Simulation summary

r2SCAN+rVV10 predicts that C12H19NOZn (P-1) has a N 2p orbital occupancy per atom of 3.7, a DOS-weighted average of E − E_VBM over occupied N 2p states of -5.27 eV, a H 1s orbital occupancy per atom of 0.7, a DOS-weighted average of E − E_VBM over occupied H 1s states of -5.59 eV, a Zn 3d orbital occupancy per atom of 9.9 and a DOS-weighted average of E − E_VBM over occupied Zn 3d states of -4.85 eV.
r2SCAN+rVV10 predicts that WOCl4 (I4) has a W 5d orbital occupancy per atom of 3.5, a DOS-weighted average of E − E_VBM over occupied W 5d states of -3.84 eV, an O 2p orbital occupancy per atom of 4.6, a DOS-weighted average of E − E_VBM over occupied O 2p states of -3.82 eV, a Cl 3p orbital occupancy per atom of 5.2 and a DOS-weighted average of E − E_VBM over occupied Cl 3p states of -1.56 eV.
r²SCAN predicts that Sc4AuAsTe2 (P2/m) has a Sc 3d orbital occupancy per atom of 1.9, a band center ε_3d − EF of occupied Sc states of -2.46 eV, an Au 5d orbital occupancy per atom of 9.5, a band center ε_5d − EF of occupied Au states of -5.30 eV, an As 4s orbital occupancy per atom of 1.6 and a band center ε_4s − EF of occupied As states of -11.35 eV.
r²SCAN gives Ti3MoSn2 (Cmmm) a Ti 3d orbital occupancy per atom of 2.9, a band center ε_3d − EF of occupied Ti states of -1.73 eV, a Mo 4d orbital occupancy per atom of 5.5, a band center ε_4d − EF of occupied Mo states of -1.96 eV, a Sn 5s orbital occupancy per atom of 1.3 and a band center ε_5s − EF of occupied Sn states of -8.42 eV.
r²SCAN gives HfV4In (F-43m) a Hf 5d orbital occupancy per atom of 3.1, a band center ε_5d − EF of occupied Hf states of -1.71 eV, a V 3d orbital occupancy per atom of 4.0, a band center ε_3d − EF of occupied V states of -1.45 eV, an In 5s orbital occupancy per atom of 1.1 and a band center ε_5s − EF of occupied In states of -6.58 eV.
r²SCAN gives La4Ni2Zn3 (P2/m) a La 5d orbital occupancy per atom of 2.6, a band center ε_5d − EF of occupied La states of -1.84 eV, a La 4f orbital occupancy per atom of 0.2, a band center ε_4f − EF of occupied La states of -1.30 eV, a Ni 3d orbital occupancy per atom of 8.9 and a band center ε_3d − EF of occupied Ni states of -1.94 eV.
r2SCAN+rVV10 gives InSnF3 (P21/m) a Sn 5p orbital occupancy per atom of 1.0, a DOS-weighted average of E − E_VBM over occupied Sn 5p states of -4.69 eV, a F 2p orbital occupancy per atom of 5.6 and a DOS-weighted average of E − E_VBM over occupied F 2p states of -5.32 eV.
r²SCAN predicts that LaWMoSi2C (Pmmm) has a La 5d orbital occupancy per atom of 2.2, a band center ε_5d − EF of occupied La states of -3.40 eV, a La 4f orbital occupancy per atom of 0.2, a band center ε_4f − EF of occupied La states of -1.73 eV, a W 5d orbital occupancy per atom of 5.0 and a band center ε_5d − EF of occupied W states of -3.21 eV.
r²SCAN predicts that La6ScAg5 (Cmmm) has a La 5d orbital occupancy per atom of 2.4, a band center ε_5d − EF of occupied La states of -1.48 eV, a La 4f orbital occupancy per atom of 0.1, a band center ε_4f − EF of occupied La states of -1.35 eV, a Sc 3d orbital occupancy per atom of 1.6 and a band center ε_3d − EF of occupied Sc states of -0.75 eV.
r²SCAN gives Sr3Pd2Au2Ge4 (Immm) a Pd 4d orbital occupancy per atom of 9.3, a band center ε_4d − EF of occupied Pd states of -3.52 eV, an Au 5d orbital occupancy per atom of 9.7, a band center ε_5d − EF of occupied Au states of -5.07 eV, a Ge 4s orbital occupancy per atom of 1.6 and a band center ε_4s − EF of occupied Ge states of -8.77 eV.
r²SCAN predicts that spinel tin(IV) nitride (Fd-3m) has a Sn 5s orbital occupancy per atom of 0.9, a DOS-weighted average of E − E_VBM over occupied Sn 5s states of -7.91 eV, a Sn 5p orbital occupancy per atom of 1.1, a DOS-weighted average of E − E_VBM over occupied Sn 5p states of -3.38 eV, a N 2p orbital occupancy per atom of 4.3 and a DOS-weighted average of E − E_VBM over occupied N 2p states of -2.57 eV.
r²SCAN predicts that PdAu6Zn5 (Cmmm) has a Pd 4d orbital occupancy per atom of 9.5, a band center ε_4d − EF of occupied Pd states of -2.71 eV, an Au 5d orbital occupancy per atom of 9.8, a band center ε_5d − EF of occupied Au states of -4.95 eV, a Zn 3d orbital occupancy per atom of 10 and a band center ε_3d − EF of occupied Zn states of -7.78 eV.
r²SCAN predicts that ordered ZnGeAs1.5P0.5 (C2) has a Zn 3d orbital occupancy per atom of 10, a DOS-weighted average of E − E_VBM over occupied Zn 3d states of -7.08 eV, a Ge 4s orbital occupancy per atom of 1.3, a DOS-weighted average of E − E_VBM over occupied Ge 4s states of -9.74 eV, a Ge 4p orbital occupancy per atom of 2.4 and an As 4s orbital occupancy per atom of 1.7.
r²SCAN gives Ba3Pt3Ga8 (Immm) a Ga 4p orbital occupancy per atom of 2.3 and a band center ε_4p − EF of occupied Ga states of -3.22 eV.
r²SCAN gives MgZrCu2 (P63/mmc) a Zr 4d orbital occupancy per atom of 3.5, a band center ε_4d − EF of occupied Zr states of -1.89 eV, a Cu 3d orbital occupancy per atom of 9.7 and a band center ε_3d − EF of occupied Cu states of -3.31 eV.
r²SCAN predicts that Zr5Ni (P4/mmm) has a Zr 4d orbital occupancy per atom of 3.1, a band center ε_4d − EF of occupied Zr states of -1.55 eV, a Ni 3d orbital occupancy per atom of 8.8 and a band center ε_3d − EF of occupied Ni states of -2.21 eV.